Computed values

cubic gallium(III) arsenide, gallium-site gold (Au(Ga)), charge 0, spin 1, about C3v symmetry, nucleus: As with 4 Ga at 2.45 to 2.47 Å, 6.19 Å from the atom with the most spin, mean of 6 alike
functional: r²SCAN on HSE06 geometries
remark: the ground state is unsure; sensitive to the k-mesh; the isotropic part lacks core polarization; in a test radical the isotropic part was over 25% off the all-electron value
isotropic ⁷⁵As hyperfine coupling a: 14.0 MHz
axial ⁷⁵As hyperfine coupling b (A∥ = a + 2b): 8.33 MHz